Simulation summary

When platinum interstitial at the 30° Shockley partial in elemental silicon (Si) (Fd-3m, cubic) (Burgers vector 1/6⟨112⟩, line along ⟨110⟩, glide plane (111), core structure: glide set, with its core atoms paired along the line, one defect per 15.4 Å of line) is calculated with HSE06 on r2SCAN geometries (remark: not checked against measurements), the most stable charge state at the dislocation core with the Fermi level at mid-gap is 0.00 e and the lowest-formation-energy charge state in the bulk crystal, EF at midgap is 0.00 e.
We ran HSE06 on r2SCAN geometries on the Cd vacancy at the Cd core of the 30° Shockley partial in CdTe (F-43m) (Burgers vector 1/6⟨112⟩, line along ⟨110⟩, glide plane (111), core structure: glide set, unreconstructed, one defect per 18.5 Å of line) (remark: not checked against measurements) and found that its most stable charge state at the dislocation core with the Fermi level at mid-gap is -2 e, its lowest-formation-energy charge state in the bulk crystal, EF at midgap is -2 e and its Fermi level above the bulk VBM at which the defect in the bulk changes between charge states 0 and -2 is 0.54 eV.
When interstitial Ir in amorphous Zr2Al2O7 (EF halfway between the valence and conduction band edges) is calculated with HSE06 on r2SCAN geometries (remark: not checked against measurements; a learned potential made the glass), the q of the most stable charge state is 1 e.
When substitutional Mn on the In site at the In core of a Lomer dislocation in indium monophosphide (InP) (F-43m, cubic) (Burgers vector 1/2⟨110⟩, line along ⟨110⟩, glide plane (001), core structure: 5/7 ring, one defect per 16.7 Å of line) is calculated with HSE06 on r2SCAN geometries (remark: not checked against measurements; the crystal between the cell's cores is strongly sheared), the most stable charge state at the dislocation core with the Fermi level at mid-gap is -1 e, the lowest-formation-energy charge state in the bulk crystal, EF at midgap is -1 e and the Fermi level above the bulk VBM at which the defect in the bulk changes between charge states 0 and -1 is 0.11 eV.
We ran DD-PBE0 on r2SCAN geometries on Be_i in CDO (SiCOH), CH3/Si = 2/3 (EF halfway between the valence and conduction band edges) (remark: not checked against measurements; the glass is a bond-switching model; no lower charge was tried) and found that its q of the most stable charge state is 2 e.
We ran DD-PBE0 on r2SCAN geometries on Ag_i in a-SiN:H ([H] = 20 at.%) (EF halfway between the valence and conduction band edges) (remark: not checked against measurements; the glass is a bond-switching model; the guest binds to a flaw of the glass in some cells) and found that its q of the most stable charge state is 1 e.
When an extra Sr atom in amorphous SiBCN with 8% H (Fermi level at mid-gap) is calculated with r2SCAN+rVV10 on r2SCAN geometries (remark: not checked against measurements; the glass is a bond-switching model; no lower charge was tried; the guest binds to a flaw of the glass in some cells), the q of the most stable charge state is 0.00 e.
We ran PBEsol on r2SCAN geometries on interstitial Ru in amorphous La2Hf2O7 (EF halfway between the valence and conduction band edges) (remark: not checked against measurements; a learned potential made the glass) and found that its q of the most stable charge state is 0.00 e.
When Mg on Al's site at the As core of the 30° Shockley partial in AlAs (F-43m) (Burgers vector 1/6⟨112⟩, line along ⟨110⟩, glide plane (111), core structure: glide set, with its core atoms paired along the line, one defect per 16.1 Å of line) is calculated with HSE06 on r2SCAN geometries (remark: not checked against measurements), the most stable charge state at the dislocation core with the Fermi level at mid-gap is -1 e and the lowest-formation-energy charge state in the bulk crystal, EF at midgap is -1 e.
When interstitial Co in amorphous Al3O3N (EF halfway between the valence and conduction band edges) is calculated with r2SCAN+rVV10 on r2SCAN geometries (remark: not checked against measurements; a learned potential made the glass), the q of the most stable charge state is 1 e.
We ran HSE06 on r2SCAN geometries on B on Ga's site at the Sb core of the 30° Shockley partial in GaSb (F-43m) (Burgers vector 1/6⟨112⟩, line along ⟨110⟩, glide plane (111), core structure: glide set, with its core atoms paired along the line, one defect per 17.3 Å of line) (remark: not checked against measurements; an electronic state is unsure) and found that its most stable charge state at the dislocation core with the Fermi level at mid-gap is 0.00 e and its lowest-formation-energy charge state in the bulk crystal, EF at midgap is 0.00 e.
When F interstitial at the Si-core 30° basal Shockley partial dislocation in carborundum (SiC) (P63mc, hexagonal) (4H polytype, Burgers vector 1/3⟨1-100⟩, line along ⟨11-20⟩, glide plane (0001), core structure: glide set, with its core atoms paired along the line, one defect per 12.3 Å of line) is calculated with HSE06 on r2SCAN geometries (remark: not checked against measurements), the most stable charge state at the dislocation core with the Fermi level at mid-gap is 1 e, the lowest-formation-energy charge state in the bulk crystal, EF at midgap is -1 e, the charge transition level ε(+1/0) at the dislocation core, relative to the bulk VBM is 1.87 eV and the Fermi level above the bulk VBM at which the defect in the bulk changes between charge states +1 and -1 is 0.96 eV.
We ran DFT (r2SCAN) on an additional rhodium atom in an amorphous SiBCN matrix containing 8% hydrogen (EF halfway between the valence and conduction band edges) (remark: not checked against measurements; the glass is a bond-switching model; no lower charge was tried; the guest binds to a flaw of the glass in some cells; charge or spin leaves the guest in some cells; an electronic state is unsure) and found that its q of the most stable charge state is 1 e.
When interstitial Ni in amorphous Si4O5N2 (EF halfway between the valence and conduction band edges) is calculated with r2SCAN+rVV10 on r2SCAN geometries (remark: not checked against measurements; a learned potential made the glass), the q of the most stable charge state is 0.00 e.